{"compound": "Sn2SeS", "space_group": "Pm", "method": "PET-MAD-S 1.6 (machine-learned potential)", "remark": "doubtful: it includes the strain energy of another functional's geometry", "energy relative to the composition-weighted average of SnS and SnSe in their P21/m forms [meV/atom]": 5.123}